Within WC, a neutral B-on-P antisite in LaCo2BP (I4mm) (25-atom cell) is found to have an average DOS within approximately ±0.4 eV of the Fermi level of 0.629 states/eV per atom. Within DFT-PBEsol, neutral interstitial Hg (Hg<sub>i</sub>) in F<sub>6</sub>Fr<sub>2</sub>Hg (Fm-3m, #225) (calculated in a cell of 36 atoms) (remark: doubtful: the average over energy may be far from the value at the Fermi level itself, and can even change the other way) is found to have an average DOS within approximately ±0.4 eV of the Fermi level of 0.481 states/eV per atom. A neutral interstitial Cu atom (Cu<sub>i</sub>) in NbS<sub>2</sub>Se<sub>2</sub>W (Cm, #8) (calculated in a cell of 24 atoms) was studied in HSE06+D3(BJ), where its average DOS within approximately ±0.4 eV of the Fermi level equals 0.254 states/eV per atom. A15 Mo3Al (Pm-3n) was studied in r2SCAN+rVV10, where its average DOS within approximately ±0.4 eV of the Fermi level equals 0.421 states/eV per atom. HfSe<sub>6</sub>Te<sub>2</sub>Zr<sub>3</sub> (P3m1, #156) was studied in optB88-vdW, where its average DOS within approximately ±0.4 eV of the Fermi level equals 0.231 states/eV per atom. A neutral Se monovacancy (VSe) (site 2 of 3) in HfSe<sub>3</sub>TeTi (Pm, #6) (calculated in a cell of 24 atoms) was studied in r2SCAN+D3(BJ), where its average DOS within approximately ±0.4 eV of the Fermi level equals 0.484 states/eV per atom. Within DFT-r2SCAN, CaPt3Al2 (P6/mmm) (remark: doubtful) is found to have an average DOS within approximately ±0.4 eV of the Fermi level of 0.249 states/eV per atom. Within SG4, N<sub>4</sub>TiV<sub>8</sub>Zr<sub>3</sub> (I4mm, #107) is found to have an average DOS within approximately ±0.4 eV of the Fermi level of 0.830 states/eV per atom and an enthalpy of mixing ΔH<sub>mix</sub> from the P4/nmm end members TiV<sub>2</sub>N and ZrV<sub>2</sub>N of 21.41 meV/atom. Within DFT-PBEsol, a Sc substitutional on Al (ScAl) (site 2 of 5) in titanium trialuminide (I4/mmm, #139) (Sc doping level: 4.17%) is found to have an average DOS within approximately ±0.4 eV of the Fermi level of 0.475 states/eV per atom. Within DFT-r2SCAN, a S substitutional on N (SN) (next to 1 Ta and 5 Zr) in N<sub>6</sub>TaZr<sub>5</sub> (Pm, #6) (1 in every 12 substituted) is found to have an average DOS within approximately ±0.4 eV of the Fermi level of 0.339 states/eV per atom. Zr4Ta2Si3C2 (C2) was studied in BEEF-vdW, where its average DOS within approximately ±0.4 eV of the Fermi level equals 0.434 states/eV per atom and its enthalpy of mixing ΔH<sub>mix</sub> from the C2/m end members Zr<sub>4</sub>Ta<sub>2</sub>C<sub>5</sub> and Zr<sub>4</sub>Ta<sub>2</sub>Si<sub>5</sub> equals 191.5 meV/atom. Within OFR2, an Al substitutional on B (AlB) in B<sub>2</sub>Fe<sub>5</sub>Si (I4/mcm, #140) (1 in every 8 substituted) is found to have an average DOS within approximately ±0.4 eV of the Fermi level of 0.727 states/eV per atom, a spin polarisation near the Fermi level of -40.96 % and a maximum atom-resolved spin moment of 2.330 μB. Within DFT-r2SCAN, a Bi substitutional on Ti (BiTi) (4-fold site) in BaO<sub>6</sub>Ti<sub>4</sub> (P4/mmm, #123) (1 in every 12 substituted) is found to have an average DOS within approximately ±0.4 eV of the Fermi level of 0.398 states/eV per atom. Within TM, Mg4RhPd2Ag (R-3m) is found to have an average DOS within approximately ±0.4 eV of the Fermi level of 0.400 states/eV per atom. A neutral Se monovacancy (VSe) in Ag<sub>3</sub>F<sub>2</sub>Se (Immm, #71) (calculated in a cell of 30 atoms) was studied in DFT-r2SCAN, where its average DOS within approximately ±0.4 eV of the Fermi level equals 0.203 states/eV per atom. Within DFT (LDA), A15 V3Au (Pm-3n) is found to have an average DOS within approximately ±0.4 eV of the Fermi level of 1.442 states/eV per atom. A Ta substitutional on vanadium (Ta<sub>V</sub>) (site 1 of 3) in Cr<sub>4</sub>V<sub>3</sub> (R3m, #160) (1 in every 12 substituted) was studied in r2SCAN-L, where its average DOS within approximately ±0.4 eV of the Fermi level equals 0.870 states/eV per atom. Within r2SCAN+SOC, a neutral Al interstitial in SrPtCuAl5 (Imm2) (32-atom cell) is found to have an average DOS within approximately ±0.4 eV of the Fermi level of 0.281 states/eV per atom. A neutral Pd monovacancy (VPd) (site 4 of 4) in Nb<sub>2</sub>Pd<sub>9</sub>Y (I4/mmm, #139) (calculated in a cell of 24 atoms) was studied in r2SCAN+D3(BJ)-ATM, where its average DOS within approximately ±0.4 eV of the Fermi level equals 0.452 states/eV per atom. Within DFT-r2SCAN, Au<sub>11</sub>BaZn (P-1, #2) is found to have an average DOS within approximately ±0.4 eV of the Fermi level of 0.268 states/eV per atom. A neutral Nb monovacancy (VNb) (site 4 of 4) in AsNb<sub>4</sub>P<sub>7</sub>Ta<sub>4</sub> (Cm, #8) (calculated in a cell of 32 atoms) was studied in DFT-PBEsol, where its average DOS within approximately ±0.4 eV of the Fermi level equals 0.383 states/eV per atom. A Zn substitutional on Co (ZnCo) in CsCl-type cobalt monosilicide (Zn doping level: 3.12%) was studied in DFT-PBEsol, where its average DOS within approximately ±0.4 eV of the Fermi level equals 0.701 states/eV per atom, its spin polarisation near the Fermi level equals -28.97 %, its net spin magnetisation per cell equals 12.03 μB and its maximum atom-resolved spin moment equals 0.500 μB. A Hg substitutional on Au (Hg<sub>Au</sub>) in AuMoV<sub>2</sub> (P4/mmm, #123) (1 in every 8 substituted) was studied in WC, where its average DOS within approximately ±0.4 eV of the Fermi level equals 1.070 states/eV per atom. Sr substituting for Ta (site 1 of 2) in TaSe3 (P21/m) (1 in 12) was studied in DFT-HSE06, where its average DOS within approximately ±0.4 eV of the Fermi level equals 0.100 states/eV per atom. Y<sub>3</sub>Zn (P4/mmm, #123) was studied in DFT-PBEsol, where its average DOS within approximately ±0.4 eV of the Fermi level equals 1.233 states/eV per atom. Within DFT-HSE06, neutral interstitial Ti (Ti<sub>i</sub>) in HfN<sub>4</sub>Ti<sub>4</sub> (I4/m, #87) (calculated in a cell of 36 atoms) is found to have an average DOS within approximately ±0.4 eV of the Fermi level of 0.367 states/eV per atom. Within BEEF-vdW, a Mn substitutional on Co (MnCo) (site 1 of 3) in B<sub>3</sub>Co<sub>7</sub> (P6<sub>3</sub>mc, #186) (1 in every 28 substituted) is found to have an average DOS within approximately ±0.4 eV of the Fermi level of 0.974 states/eV per atom, a spin polarisation near the Fermi level of -54.09 %, a net spin magnetisation per cell of 30.65 μB and a maximum atom-resolved spin moment of 2.410 μB. Cu<sub>2</sub>HgS<sub>2</sub>SnTe<sub>2</sub> (C2, #5) was studied in DFT-r2SCAN (remark: doubtful: the average over energy may be far from the value at the Fermi level itself, and can even change the other way), where its average DOS within approximately ±0.4 eV of the Fermi level equals 0.128 states/eV per atom. A Lu substitutional on Y (LuY) in CIrPdY<sub>2</sub> (P4/mmm, #123) (1 in every 12 substituted) was studied in HSE12s, where its average DOS within approximately ±0.4 eV of the Fermi level equals 0.343 states/eV per atom. Within optB88-vdW, C<sub>2</sub>N<sub>2</sub>Nb<sub>3</sub>Ta<sub>5</sub> (P3m1, #156) is found to have an average DOS within approximately ±0.4 eV of the Fermi level of 0.386 states/eV per atom. Within DFT-PBEsol, CuGe<sub>2</sub>Pd<sub>8</sub> (Immm, #71) is found to have an average DOS within approximately ±0.4 eV of the Fermi level of 0.539 states/eV per atom, a G<sub>Hill</sub> of 51.09 GPa, an E<sub>Hill</sub> of 140.2 GPa, an isotropic Poisson ratio (VRH) of 0.372, a polycrystalline longitudinal sound velocity of 4.762 km s⁻¹ and a polycrystalline transverse sound velocity of 2.152 km s⁻¹. An In substitutional on Co (InCo) in Heusler Co<sub>2</sub>MnSi (Fm-3m, #225) (In doping level: 12.5%) was studied in DFT-HSE06, where its average DOS within approximately ±0.4 eV of the Fermi level equals 0.151 states/eV per atom, its spin polarisation near the Fermi level equals 74.17 %, its net spin magnetisation per cell equals 24 μB and its maximum atom-resolved spin moment equals 3.754 μB.